Calculations on Nb4W5 (space group I4/mmm) (+3.6% uniaxial strain along [110], other dimensions held) with HSE03 yield a calculated band gap E_g of 0.00 eV.